Al2O3 on In0.5Ga0.5As(001) (As-term.), Ga atom (bonded to 4 As at 2.49 to 2.83 Å; 2.5 Å from the defect's centre; 2.5 Å into the In0.5Ga0.5As from the interface) at an As dangling bond (backed by one As, one Ga and one In) (charge -1; 1.0 Å into the In0.5Ga0.5As from the interface) in a stack by HSE06 ΔSCF (remark: atoms' shifts narrowly missed their lab check; one small model of the interface; the alloy is an ordered stand-in) → defect-induced shift in the Ga 2p binding energy of the same atom -0.46 eV
non-crystalline InGaZnO4, In atom (bonded to 5 O; to 6 O without the defect; 2.22 Å from the defect) at an O vacancy (charge 0; the missing O was bonded to 3 In and 1 Ga; nearest metals Ga at 1.4 Å, In at 1.9 Å, In at 2.2 Å, In at 2.6 Å and Ga at 3.4 Å) by HSE06 on r2SCAN geometries (remark: such values missed their lab check, which had only other elements; a learned potential made the glass) → ¹¹⁵In nuclear quadrupole coupling constant (C_Q) -81 MHz